DFT results

HSE06 run on tetragonal MgPt₅Pd₂ (100) surface (I4/mmm), d_slab = 7.8 Å (remark: doubtful: it includes the strain energy of another functional's geometry) finished: surface energy per unit area = 1.87 J m⁻²
mBEEF run on La3Ir (Pnma), (100) surface, 11.0 Å film (remark: doubtful: it includes the strain energy of another functional's geometry) finished: surface energy per unit area = 0.90 J m⁻²
r2SCAN+SOC run on cubic YB₆ (110) surface (Pm3̄m), d_slab = 8.6 Å (remark: doubtful: it includes the strain energy of another functional's geometry) finished: surface energy per unit area = 2.87 J m⁻²
PBEsol run on tetragonal MgSc₂Pt₂ (100) surface (P4/mbm), d_slab = 7.5 Å finished: surface energy per unit area = 1.63 J m⁻²
r2SCAN+SOC run on tetragonal PtAgCu₂ (110) surface (P4/mmm), d_slab = 5.9 Å (remark: doubtful: it includes the strain energy of another functional's geometry) finished: surface energy per unit area = 1.64 J m⁻²
r2SCAN run on monoclinic CuCd₂InSe₄ (010) surface (Cm), d_slab = 10.5 Å finished: surface energy per unit area = 0.34 J m⁻²
PET-MAD-S 1.6 (machine-learned potential) run on orthorhombic Pd₄BiAs₃ (010) surface (Imm2), d_slab = 18.0 Å finished: surface energy per unit area = 0.96 J m⁻²
r2SCAN+SOC run on tetragonal Ta₃WMo₂ (101) surface (P4/mmm), d_slab = 9.1 Å (remark: doubtful: it includes the strain energy of another functional's geometry) finished: surface energy per unit area = 3.37 J m⁻²
SCAN run on scheelite-type RbO₄I (001) surface, d_slab = 6.5 Å (remark: doubtful: it includes the strain energy of another functional's geometry) finished: surface energy per unit area = 0.19 J m⁻²
r2SCAN run on tetragonal IrAuSn₄ (101) surface (P4/mmm), d_slab = 7.5 Å finished: surface energy per unit area = 0.52 J m⁻²
PBEsol run on rhombohedral KAcSeTe (112̄0) surface (R3m), d_slab = 4.6 Å finished: surface energy per unit area = 0.48 J m⁻²
HSEsol run on orthorhombic BaInSb (100) surface (Pnma), d_slab = 8.2 Å (remark: doubtful: it includes the strain energy of another functional's geometry) finished: surface energy per unit area = 0.72 J m⁻²
AM05 run on hexagonal MnCuGa (112̄0) surface (P6̄m2), d_slab = 4.1 Å (remark: doubtful: it includes the strain energy of another functional's geometry) finished: surface energy per unit area = 1.84 J m⁻²
HSE06 run on monoclinic V₂Pd₅ (001) surface (C2/c), d_slab = 10.5 Å (remark: doubtful: it includes the strain energy of another functional's geometry) finished: surface energy per unit area = 1.55 J m⁻²
MS1 run on monoclinic SnBiSe₃ (010) surface (P2₁/m), d_slab = 8.1 Å (remark: doubtful: it includes the strain energy of another functional's geometry) finished: surface energy per unit area = 0.19 J m⁻²
PBEsol run on hexagonal Hf₃Zr₃GaBi₂ (101̄0) surface (P6̄2m), d_slab = 19.7 Å finished: surface energy per unit area = 1.56 J m⁻²
TM run on MgCd4Se2Te3 (Cm), (010) surface, 8.9 Å film (remark: doubtful: it includes the strain energy of another functional's geometry) finished: surface energy per unit area = 0.32 J m⁻²
LDA run on L12 TiIr3 (Pm-3m), (111) surface, 8.9 Å film (remark: doubtful: it includes the strain energy of another functional's geometry) finished: surface energy per unit area = 3.00 J m⁻²
PBEsol run on WNiSi (Pnma), (001) surface, 13.9 Å film finished: surface energy per unit area = 2.93 J m⁻²
PBEsol run on MgTi2Pt2 (P4/mbm), (101) surface, 9.6 Å film (remark: doubtful: the cells may differ in a second way, such as a distortion that only some of them made, so their differences needn't come from the stated change) finished: surface energy per unit area = 1.89 J m⁻²
MACE-MPA-0 (machine-learned potential) run on tetragonal Pt₂Ni (100) surface (I4/mmm), d_slab = 8.1 Å finished: surface energy per unit area = 2.02 J m⁻²
r2SCAN+SOC run on hexagonal IrAl₂ (101̄0) surface (P6̄2m), d_slab = 18.4 Å (remark: doubtful: it includes the strain energy of another functional's geometry) finished: surface energy per unit area = 2.00 J m⁻²
r2SCAN run on trigonal La₂Pt₃NiIn₂ (112̄0) surface (P3m1), d_slab = 6.9 Å finished: surface energy per unit area = 1.12 J m⁻²
PET-OMat-S (machine-learned potential) run on TiNiSi-type MnCoGe (010) surface, d_slab = 3.7 Å finished: surface energy per unit area = 1.69 J m⁻²
PBEsol run on NiAl (P3m1), (11-20) surface, 4.1 Å film finished: surface energy per unit area = 1.86 J m⁻²
HSE06 run on monoclinic Ga₂Si₂O₇ (010) surface (P2₁/c), d_slab = 4.7 Å finished: surface energy per unit area = 0.98 J m⁻²
PBEsol run on hexagonal SrPdAs (112̄0) surface (P6₃/mmc), d_slab = 8.5 Å finished: surface energy per unit area = 1.08 J m⁻²
vdW-DF-cx run on Ca4In2O (I41/amd), (001) surface, 20.5 Å film (remark: doubtful: it includes the strain energy of another functional's geometry) finished: surface energy per unit area = 0.93 J m⁻²
PBEsol run on kotulskite (PdTe), (112̄0) surface, d_slab = 10.4 Å finished: surface energy per unit area = 0.66 J m⁻²
HSE06 run on tetragonal Pd₄Au₄Ag (100) surface (I4/mmm), d_slab = 12.7 Å (remark: doubtful: it includes the strain energy of another functional's geometry) finished: surface energy per unit area = 1.35 J m⁻²
PBEsol run on tetragonal Sr₂TiO₃F₂ (100) surface (P4/nmm), d_slab = 9.4 Å finished: surface energy per unit area = 0.71 J m⁻²
r2SCAN run on tetragonal Zr₂ZnIn (110) surface (P4/mmm), d_slab = 6.4 Å finished: surface energy per unit area = 1.47 J m⁻²